{"formula": "HfN", "sg": "Fm-3m", "case": "tensile loading in the [110] direction, uniaxial stress state", "xc": "r²SCAN", "separation of the hafnium–nitrogen neighbours most extended by the load at 0% applied tensile strain [Å]": 2.261, "separation of the hafnium–nitrogen neighbours most extended by the load at 1% applied tensile strain [Å]": 2.268, "separation of the hafnium–nitrogen neighbours most extended by the load at 2.5% applied tensile strain [Å]": 2.278, "separation of the hafnium–nitrogen neighbours most extended by the load at 5% applied tensile strain [Å]": 2.296, "separation of the hafnium–nitrogen neighbours most extended by the load at 7.5% applied tensile strain [Å]": 2.318, "separation of the hafnium–nitrogen neighbours most extended by the load at 10% applied tensile strain [Å]": 2.340}